| compound | symmetry | system | functional | result |
|---|---|---|---|---|
| Mg15Sb | P-6m2 | neutral Mg vacancy (site 2 of 5), 48-atom cell | LDA | density of states within about 0.4 eV of the Fermi level 0.420 states/eV per atom |
| Ti$_{4}$ZnInO$_{2}$ | P$\bar{6}$m2, No. 187 | - | BEEF-vdW | density of states within about 0.4 eV of the Fermi level 0.705 states/eV per atom |
| Ca$_{2}$Ir$_{2}$GaSi | P4mm, No. 99 | - | AM05 | density of states within about 0.4 eV of the Fermi level 0.418 states/eV per atom |
| Zr$_{2}$TaMoC$_{4}$ | P1, No. 1 | - | MS0 | density of states within about 0.4 eV of the Fermi level 0.352 states/eV per atom |
| La4Pt3Cu | Pmm2 | - | EV93 | density of states within about 0.4 eV of the Fermi level 0.821 states/eV per atom |
| PtZn8 | I4/mmm | - | LDA | density of states within about 0.4 eV of the Fermi level 0.261 states/eV per atom |
| SrCu2Al3 | Cmcm | neutral Sr vacancy, 24-atom cell | HSE06 | density of states within about 0.4 eV of the Fermi level 0.264 states/eV per atom |
| MgSc$_{2}$Pd$_{3}$ | P4/mmm, No. 123 | - | r2SCAN | density of states within about 0.4 eV of the Fermi level 0.498 states/eV per atom |
| Ba2Pd4SnSb3 | C222 | - | r²SCAN+rVV10 | density of states within about 0.4 eV of the Fermi level 0.493 states/eV per atom |
| FeCo$_{7}$Pd$_{4}$ | P3m1, No. 156 | Zn atom occupying a Co lattice site (site 1 of 7), with 3.57% zinc | LDA | density of states within about 0.4 eV of the Fermi level 1.247 states/eV per atom; spin polarisation near the Fermi level -41.64 %; net spin moment of the cell 58.9 μB; largest spin moment on one atom 2.302 μB |
| FeCo$_{2}$B$_{4}$ | Immm, No. 71 | - | r²SCAN+rVV10 | density of states within about 0.4 eV of the Fermi level 0.349 states/eV per atom; spin polarisation near the Fermi level 10.73 %; largest spin moment on one atom 2.098 μB |
| Mg2InGa | P4/mmm | - | LDA | density of states within about 0.4 eV of the Fermi level 0.388 states/eV per atom |